Q: What does PET-OMat-S (machine-learned potential) give for ScWB2 in Amm2?
A: The volume per atom is 11.5 Å³ per atom.

Q: What does PET-OMAD-S (machine-learned potential) give for Mg5RhZn in P4/mmm?
A: The volume per atom is 19.4 Å³ per atom.